DFT results

crystal	symmetry	method	remark	result
Mg$_{2}$SrBa$_{3}$Si$_{4}$O$_{14}$	Cm, #8	r2SCAN meta-GGA	-	average Ba Bader charge 1.64 e; average Sr Bader charge 1.67 e; average Mg Bader charge 1.76 e; average Si Bader charge 3.30 e; average O Bader charge -1.66 e
ZrCu$_{2}$TeSe$_{2}$	C2/m, #12	r2SCAN meta-GGA	-	average Cu Bader charge 0.23 e; average Zr Bader charge 1.88 e; average Te Bader charge -0.46 e; average Se Bader charge -0.94 e
Zr3GeP	Cmcm	r2SCAN meta-GGA	-	interband ε$_{2}$ averaged over 800–2500 nm 34
Ni$_{17}$Pu$_{2}$	P6$_{3}$/mmc, #194	r2SCAN meta-GGA	-	total magnetic moment per atom 0.06 μ_B/atom
Rh$_{6}$LaGeSb$_{3}$	P-6m2, #187	r2SCAN meta-GGA	-	EFG V$_{zz}$ (La) -4.66 ×10²¹ V/m²; η$_{Q}$(La) 0.00; La quadrupolar coupling magnitude 23.2 MHz; La NQR frequency ν$_{NQR}$ (highest line) 4.97 MHz; EFG V$_{zz}$ (Ge) -0.97 ×10²¹ V/m²; η$_{Q}$(Ge) 0.00
C$_{6}$H$_{4}$Br$_{2}$	P2$_{1}$/c, #14	r²SCAN+rVV10	-	average C Bader charge -0.03 e; average H Bader charge 0.09 e; average Br Bader charge -0.09 e
Y2Pt5Cu5	Pmmm	r2SCAN meta-GGA	-	worst-axis resistivity scaling figure of merit ρ$_{0}$ × λ 20.7 ×10⁻¹⁶ Ω m²
AgRhGeS4	Imma	HSE06 hybrid DFT	-	calculated smallest direct band-gap energy E$_{g}$,dir 1.56 eV; bandgap calculated with spin–orbit coupling (SOC) 1.56 eV
Sc4Mg3Rh	P4/mmm	r2SCAN meta-GGA	-	imaginary dielectric function ε$_{2}$ (interband only) at 3 eV 8.1; imaginary dielectric function ε$_{2}$ (interband only) at 5 eV 7.6
BiAgPd$_{2}$	P4/mmm, #123	r2SCAN meta-GGA	-	Pd–Ag nearest-neighbor distance 2.86 angstrom; Pd–Bi nearest-neighbor distance 2.92 angstrom
MgCo$_{2}$P$_{2}$O$_{8}$	P2$_{1}$/c, #14	r²SCAN+U	-	energy above the convex hull 0.0 meV per atom; theoretical density 3.45 g cm⁻³
Sn$_{2}$In$_{2}$KCl$_{7}$	Imm2, #44	r²SCAN+rVV10	-	occupied Sn 5s band center relative to the valence band maximum -5.52 eV; per-atom electron population of the occupied Sn(5p) states 1.5; per-atom electron population of the occupied Cl(3p) states 5.5; occupied Cl 3p band center relative to the valence band maximum -3.47 eV
BiSbF$_{8}$	P2$_{1}$/m, #11	r²SCAN+rVV10	-	electron effective mass m$_{e}$* at 2° from c 0.59 m₀; effective mass of electrons along the crystallographic b axis 1.0 m₀; effective electron mass at 2° to the a* axis 1.3 m₀
Be$_{13}$Sr	Fm-3c, #226	r2SCAN meta-GGA	metallic, and in good metals electrons carry most of the heat	electronic thermal conductivity from the Wiedemann–Franz law at room temperature 43 W/mK; B/G ratio 0.80; longitudinal speed of sound 10.3 km/s; transverse sound velocity 7.06 km/s; average speed of sound 7.69 km/s; Debye temperature 1060 K; minimum lattice thermal conductivity κ$_{min}$ 2.9 W/mK
Ni$_{4}$LaP$_{3}$	P4/mmm, #123	r2SCAN meta-GGA	-	formation enthalpy -0.83 eV per atom
C$_{10}$H$_{6}$CdN$_{10}$O$_{6}$	C2/c, #15	r²SCAN+rVV10	-	single-crystal elastic constant C11 24.4 GPa; single-crystal elastic constant C12 15.1 GPa; single-crystal elastic constant C13 19.6 GPa; single-crystal elastic constant C22 22.8 GPa; single-crystal elastic constant C23 16.1 GPa; single-crystal elastic constant C33 35.2 GPa
C$_{13}$H$_{13}$NO$_{4}$	C2, #5	r²SCAN+rVV10	-	per-atom electron population of the occupied N(2p) states 1.9; occupied N 2p band center relative to the valence band maximum -7.72 eV
AcFeTcO6	P312	r²SCAN+U	-	in-plane (ab) hole effective mass 3.2 m₀
2H-vanadium(IV) telluride	P6$_{3}$/mmc, #194	r²SCAN+rVV10	-	average Bader volume per V atom 11.7 Å3; average Bader volume per Te atom 32.6 Å3
IrCoMg	Imma, #74	r2SCAN meta-GGA	-	calculated E$_{gap}$ 0.00 eV
Na$_{6}$HF$_{5}$	C2/m, #12	r2SCAN meta-GGA	-	m*$_{h}$ (6° off [101]) 7.5 m₀; hole mass along the b-axis 11 m₀; m*$_{h}$ (6° off [10−1]) 13 m₀
C$_{10}$H$_{11}$N$_{3}$O$_{2}$	P-1, #2	r²SCAN+rVV10	-	H–N nearest-neighbor distance 1.02 angstrom; C–H nearest-neighbor distance 1.08 angstrom; O–N nearest-neighbor distance 1.24 angstrom; C–N nearest-neighbor distance 1.29 angstrom
L12 TaRh3	Pm-3m	r2SCAN meta-GGA	-	imaginary dielectric function ε$_{2}$ (interband only) at 3 eV 41; imaginary dielectric function ε$_{2}$ (interband only) at 5 eV 11
Cs2K2NaReO6	C2/m	r2SCAN meta-GGA	-	per-atom electron population of the occupied Cs(5p) states 5.9; occupied Cs 5p band center relative to the valence band maximum -7.62 eV; per-atom electron population of the occupied K(3p) states 6.0; occupied K 3p band center relative to the valence band maximum -12.34 eV; per-atom electron population of the occupied Re(5d) states 3.8; occupied Re 5d band center relative to the valence band maximum -4.19 eV